Simulation summary

[DFT (r2SCAN)] Mg5RhCu [C2/m, #12]: mean density of states in a window of roughly ±0.4 eV centred on EF = 0.385 states/eV per atom
[DFT-PBEsol] Y2ScZr3N6 [C2/m, #12]: mean density of states in a window of roughly ±0.4 eV centred on EF = 0.225 states/eV per atom
[DFT (r2SCAN)] HfZr2PdNiCuAl3 [Pm, #6]: mean density of states in a window of roughly ±0.4 eV centred on EF = 0.562 states/eV per atom, excess enthalpy over a mechanical mixture of P-6 Zr3PdNiCuAl3 and P-6 Hf3PdNiCuAl3 = -0.357 meV/atom
[r²SCAN+SOC] Sr3Pd4Sb4 [Immm, #71]: mean density of states in a window of roughly ±0.4 eV centred on EF = 0.445 states/eV per atom
[DFT (r2SCAN)] V2Pt2SSe7 [Pm, #6], I_Se (site 2 of 7), 1 in every 14 substituted (remark: doubtful: the average over energy may be far from the value at the Fermi level itself, and can even change the other way): mean density of states in a window of roughly ±0.4 eV centred on EF = 0.228 states/eV per atom
[DFT-PBEsol] Mg2ScNi9 [R-3m, #166]: mean density of states in a window of roughly ±0.4 eV centred on EF = 1.055 states/eV per atom, spin polarisation in the vicinity of the Fermi level = -12.06 %, highest spin magnetic moment among all atomic sites = 0.181 μ_B
[hybrid DFT (HSE06)] ScFe4As2 [P42/mnm, #136]: mean density of states in a window of roughly ±0.4 eV centred on EF = 0.293 states/eV per atom, spin polarisation in the vicinity of the Fermi level = -55.37 %, highest spin magnetic moment among all atomic sites = 2.824 μ_B
[hybrid DFT (HSE06)] In5GaAs2Sb4 [Pm]: mean density of states in a window of roughly ±0.4 eV centred on EF = 0.409 states/eV per atom
[vdW-DF-C09] CuNiO2 [P63/mmc, #194], Co_Ni, 1 in every 8 substituted: mean density of states in a window of roughly ±0.4 eV centred on EF = 0.485 states/eV per atom, spin polarisation in the vicinity of the Fermi level = 61.90 %, cell spin magnetic moment = 6.508 μ_B, highest spin magnetic moment among all atomic sites = 0.823 μ_B
[GAM] Cr3Ge [Pm-3n], W substituting for Cr, 1 in 24: mean density of states in a window of roughly ±0.4 eV centred on EF = 0.787 states/eV per atom
[HSE12s] CoNi2Ga6 [P-3m1, #164], Au_Ni, 1 in every 8 substituted: mean density of states in a window of roughly ±0.4 eV centred on EF = 0.379 states/eV per atom
[WC] Ba2CoVO6 [Fm-3m, #225] (remark: doubtful: the run may have ended in a false, metastable or unconverged electronic or spin state): mean density of states in a window of roughly ±0.4 eV centred on EF = 0.456 states/eV per atom, spin polarisation in the vicinity of the Fermi level = -39.04 %, highest spin magnetic moment among all atomic sites = 2.342 μ_B
[rVV10] PtTe [R-3m]: mean density of states in a window of roughly ±0.4 eV centred on EF = 0.487 states/eV per atom
[TM] ZnPt17Si9 [Cm, #8]: mean density of states in a window of roughly ±0.4 eV centred on EF = 0.136 states/eV per atom
[hybrid DFT (HSE06)] HfZr2TaSe8 [P2/m]: mean density of states in a window of roughly ±0.4 eV centred on EF = 0.237 states/eV per atom
[DFT (r2SCAN)] La2IrSn8 [Cmmm], Al substituting for Sn (site 2 of 3), 1 in 24: mean density of states in a window of roughly ±0.4 eV centred on EF = 0.378 states/eV per atom
[HSE12s] ordered Sn0.5Ge0.25Si0.25 [P-3m1, #164], neutral V_Si, periodic cell with 32 atoms: mean density of states in a window of roughly ±0.4 eV centred on EF = 0.241 states/eV per atom
[r²SCAN+SOC] ordered Hf0.875Ti0.125C [P4/mmm, #123]: mean density of states in a window of roughly ±0.4 eV centred on EF = 0.125 states/eV per atom
[vdW-DF2] Ru5Pt7 [Cm, #8]: mean density of states in a window of roughly ±0.4 eV centred on EF = 1.073 states/eV per atom
[hybrid DFT (HSE06)] Ba3Nb2S7 [I4/mmm, #139], neutral V_Ba (12-fold site), periodic cell with 24 atoms (remark: doubtful: the average over energy may be far from the value at the Fermi level itself, and can even change the other way): mean density of states in a window of roughly ±0.4 eV centred on EF = 0.207 states/eV per atom
[DFT-PBEsol] V6IrNi [Pm-3, #200], Cu_Ir, 1 in every 4 substituted: mean density of states in a window of roughly ±0.4 eV centred on EF = 1.115 states/eV per atom
[rev-vdW-DF2] V8Rh [I4/mmm, #139]: mean density of states in a window of roughly ±0.4 eV centred on EF = 1.161 states/eV per atom
[OFR2] MoReS3Se [Cm] (remark: doubtful: the average over energy may be far from the value at the Fermi level itself, and can even change the other way): mean density of states in a window of roughly ±0.4 eV centred on EF = 0.438 states/eV per atom
[DFT (r2SCAN)] Mn2FeInN [P4/mmm, #123], neutral V_Fe, periodic cell with 30 atoms: mean density of states in a window of roughly ±0.4 eV centred on EF = 0.545 states/eV per atom, spin polarisation in the vicinity of the Fermi level = -38.65 %, cell spin magnetic moment = 51.75 μ_B, highest spin magnetic moment among all atomic sites = 3.356 μ_B
[hybrid DFT (HSE06)] Sr2Rh4AgSn3 [P-4m2, #115]: mean density of states in a window of roughly ±0.4 eV centred on EF = 0.326 states/eV per atom
[WC] HfTiAsP [P-6m2, #187], Si_As (next to 6 Hf), Si doping level: 25%: mean density of states in a window of roughly ±0.4 eV centred on EF = 0.459 states/eV per atom
[DFT-PBEsol] InAlPSb [P3m1], Bi substituting for Sb, 25% Bi: mean density of states in a window of roughly ±0.4 eV centred on EF = 0.176 states/eV per atom
[DFT-PBEsol] Ba2Mg3In4Al [C222, #21]: mean density of states in a window of roughly ±0.4 eV centred on EF = 0.449 states/eV per atom
[r²SCAN-L] 2H-niobium diselenide, Ru_Nb, 1 in every 8 substituted (remark: doubtful: the average over energy may be far from the value at the Fermi level itself, and can even change the other way): mean density of states in a window of roughly ±0.4 eV centred on EF = 0.520 states/eV per atom
[r²SCAN+rVV10] Li2Tl [Cmcm], In substituting for Tl, 1 in 12: mean density of states in a window of roughly ±0.4 eV centred on EF = 0.273 states/eV per atom
[rMS-RPBEl] ordered LaIn0.2Al0.8 [P4/mmm, #123]: mean density of states in a window of roughly ±0.4 eV centred on EF = 0.506 states/eV per atom
[optB86b-vdW] CaPtPdAl2 [P4/nmm, #129], neutral Al_Pt, periodic cell with 40 atoms: mean density of states in a window of roughly ±0.4 eV centred on EF = 0.484 states/eV per atom